Hf (space group P63/mmc, No. 194), Ni_i migration by r2SCAN → local magnetic moment on Ni in the most stable configuration 0 μB, ground-state relaxation volume 15.8 Å^3, minimum Ni-Hf distance in the ground state 2.35 angstrom